First-principles data

Formula, Space group, Theory, Result, expt.
cinnabar-type mercury selenide, -, r2SCAN+rVV10, crystallographic density D_x 8.89 g/cm^3; energy relative to competing phases -157 meV/atom; E_coh per atom 1.98 eV/atom, "HgSe (F-43m): cohesive energy 1.82 eV per atom (298 K); HgSe (tiemannite, F-43m): density 8.266 g/cm³"
CsSbS2, "P21/c, monoclinic", r2SCAN+rVV10, crystallographic density D_x 4.12 g/cm^3; energy relative to competing phases -24 meV/atom; E_coh per atom 3.32 eV/atom, -
ZrNbC2, R-3m, DFT-r2SCAN, crystallographic density D_x 7.15 g/cm^3; energy relative to competing phases -4 meV/atom; E_coh per atom 7.67 eV/atom; density of states at the Fermi energy 0.31 per eV per atom, -
Y2Ge2O7, P-1, DFT-r2SCAN, crystallographic density D_x 5.12 g/cm^3; energy relative to competing phases 66 meV/atom; E_coh per atom 6.05 eV/atom, -
Zr3Tc2Ga, "P-3m1, trigonal", DFT-r2SCAN, crystallographic density D_x 8.29 g/cm^3; energy relative to competing phases 23 meV/atom; density of states at the Fermi energy 0.41 per eV per atom, -
Cu2GaAlSeS3, "P1, triclinic", DFT-r2SCAN, crystallographic density D_x 4.31 g/cm^3; energy relative to competing phases 17 meV/atom; E_coh per atom 3.99 eV/atom, -
Mg4Pt2GaGe, "P-4m2, tetragonal", DFT-r2SCAN, crystallographic density D_x 8.00 g/cm^3; energy relative to competing phases 178 meV/atom; E_coh per atom 3.61 eV/atom; density of states at the Fermi energy 0.18 per eV per atom, -
Ho3CrO6, "R-3, rhombohedral", DFT-r2SCAN, crystallographic density D_x 8.10 g/cm^3; energy relative to competing phases 28 meV/atom, -
molybdenum monoarsenide, "P-6m2, hexagonal", DFT-r2SCAN, crystallographic density D_x 8.79 g/cm^3; energy relative to competing phases 38 meV/atom; E_coh per atom 4.52 eV/atom; density of states at the Fermi energy 0.42 per eV per atom, -
aluminum oxyfluoride, "Pnma, orthorhombic", r2SCAN+rVV10, crystallographic density D_x 3.43 g/cm^3; energy relative to competing phases 83 meV/atom; E_coh per atom 6.02 eV/atom, -
Mo3B4, "Immm, orthorhombic", DFT-r2SCAN, crystallographic density D_x 8.17 g/cm^3; energy relative to competing phases 61 meV/atom; E_coh per atom 6.36 eV/atom; density of states at the Fermi energy 0.43 per eV per atom, -
BaAg2Au3, "P6/mmm, hexagonal", DFT-r2SCAN, crystallographic density D_x 11.71 g/cm^3; energy relative to competing phases 61 meV/atom; E_coh per atom 3.39 eV/atom; density of states at the Fermi energy 0.56 per eV per atom, -